compound, system, functional, remark, desorption energy (E_des) of the etch product [eV]
fluorinated (-111) facet of m-HfO₂ carrying 18.3 F per square nanometre, "reaction Hf(PMe3)* + 4 F* → Hf vacancy + HfF4(PMe3)(g) at a top Hf atom (originally bonded to 6 F; already out on the surface, 6.3 Å from its lattice site), surface: rebuilt, cell area: 1.31 nm²", ωB97M-V//r2SCAN+rVV10, "not checked against measurements; a state may be metastable; the surface has many rebuilt forms, and lower ones may exist; the surface is metastable, as it has a lower form", 3.38
"fluorinated α-Al₂O₃(0001), θ(F) = 10.2 nm⁻²", "reaction Al(OH)3* → Al vacancy + Al(OH)3(g) at a top Al atom (originally bonded to 3 F and 3 O), surface: rebuilt, cell area: 1.37 nm²", r2SCAN+rVV10, "not checked against measurements; a state may be metastable; the surface has many rebuilt forms, and lower ones may exist", 6.35
HfF₄(-111) facet, "reaction Hf(acac)4* → Hf vacancy + Hf(acac)4(g) at a top Hf atom (originally bonded to 6 F), cell area 1.78 nm²", rev-vdW-DF2//r2SCAN+rVV10, not checked against measurements; a state may be metastable; crowded by its periodic images, 2.41
LaF₃(0001) facet, "reaction La(OH)2* + F* → La vacancy + LaF(OH)2(g) at a top La atom (originally bonded to 9 F), cell area 1.33 nm²", r2SCAN+rVV10, not checked against measurements, 6.52
ScF3(100) at its fivefold site, "reaction Sc(THF)* + 3 F* → Sc vacancy + ScF3(THF)(g) at a top Sc atom (originally bonded to 5 F), 1.62 nm² cell", HSE06-D3(BJ)//r2SCAN+rVV10, not checked against measurements; includes a rearrangement of the surface; the vacancy's form may be peculiar to r2SCAN+rVV10, 6.15
β-ZrF4(100) with one added ZrF4 unit, "reaction Zr(DME)* + 4 F* → ZrF4(DME)(g) (DME = 1,2-dimethoxyethane) at the added Zr atom (originally bonded to 6 F), 1.54 nm² cell", r2SCAN+rVV10, not checked against measurements, 2.94
LaCl₃(10-10) facet, "reaction La(acnac)3* → La vacancy + La(acnac)3(g) (acnac = 4-iminopent-2-en-2-olate) at a top La atom (originally bonded to 8 Cl), cell area 1.96 nm²", HSE06-D3(BJ)//r2SCAN+rVV10, not checked against measurements; a state may be metastable, 4.62
"alpha-AlF₃ (01-12), 5-fold coordinated site", "reaction Al(NMe3)* + 3 F* → Al vacancy + AlF3(NMe3)(g) at a top Al atom (originally bonded to 5 F), cell area 1.92 nm²", HSE06-D3(BJ)//r2SCAN+rVV10, not checked against measurements, 4.94
hexacoordinate site on the (01-12) face of GaF₃, "reaction Ga(acac)3* → Ga vacancy + Ga(acac)3(g) at a top Ga atom (originally bonded to 6 F), cell area 2.01 nm²", RPBE//r2SCAN+rVV10, not checked against measurements; a state may be metastable, -0.90